formula & symmetry & case & theory & defect formation energy [eV] \\
\hline
Mo₃NbTi₄C₄ & No. 160 & neutral interstitial H atom, 24-site supercell, all Δμ = 0 relative to the elemental phases & r2SCAN+D3(BJ)-ATM & -0.78 \\